Simulation summary

CaP (calcium monophosphide) [#189]; PBEsol; volume 23.3 Å³ per atom
Ba2Cr2OSe2F2 [I4/mmm]; r2SCAN (remark: not the ground state); volume 19.4 Å³ per atom
Ge2RuNbO6 [#146]; vdW-DF2; volume 15.8 Å³ per atom
Cu3AuNi2 [#123]; PBEsol; bulk modulus 188 GPa
BaBi [P-62m]; r2SCAN (remark: without LO-TO splitting); highest zone-center phonon frequency 116 cm⁻¹
LiSe [#64]; B3LYP; calculated smallest direct gap 2.316 eV
Th2As2Se [P-3m1]; PBEsol; shear modulus (Hill average) 18.81 GPa; Young's modulus (Hill average) 52.62 GPa; elastic constant C11 107.2 GPa; elastic constant C12 75.97 GPa; elastic constant C13 73.86 GPa; elastic constant C33 120.9 GPa
GaIn2Sc3N6 [#156]; PET-OMat-S (machine-learned potential); elastic constant C44 51.01 GPa; Poisson's ratio (Hill average) 0.328; longitudinal speed of sound in a polycrystal 6.375 km/s; transverse speed of sound in a polycrystal 3.223 km/s; elastic Debye temperature 440.0 K
Cd3Mg2Se2Te3 [R3m]; MACE-MPA-0+D3(BJ) (machine-learned potential); bulk modulus 42 GPa
PtZrHfSe6 [#156], [11-20]–[1-100] shear strain: +1.12%; HSEsol; calculated band gap 0.50 eV
PbSc [#11]; LDA; density of states within about 0.4 eV of the Fermi level 0.639 states/eV per atom
SnRh2Cr [#139], uniaxial strain ∥ [110]: -2%; rev-vdW-DF2+SOC; calculated band gap 0.00 eV
Zn7MgO8 [#156], (0001)-plane biaxial strain: -3%; r2SCAN; calculated smallest direct gap 1.503 eV
AlGaMgSeS2Te [#1], ε_biax = +1.6% in the (001) plane, all other strains zero; LDA; energy relative to the unstrained cell 3.501 meV/atom; mean in-plane stress, positive in tension 1.371 GPa
AuAgNa2S2 [#187]; MACE-MPA-0 (machine-learned potential); lowest optical phonon at the zone centre (negative if imaginary) 35.89 cm⁻¹
Mg4S2SeTe [Cm]; PBEsol (remark: doubtful); hole mass (harmonic mean over directions) 0.638 m_e